{"formula": "Ti₄MoBi", "sg": "C2/m", "xc": "MS-B86bl", "remark": "doubtful: it includes the strain energy of another functional's geometry", "formation energy per atom [eV/atom]": -0.15}
{"formula": "Fe8Ga", "sg": "I4/mmm", "case": "neutral Ga-on-Fe antisite (14-fold site), 27-atom cell, Ga-rich", "xc": "PBEsol", "ΔEf [eV]": -0.16}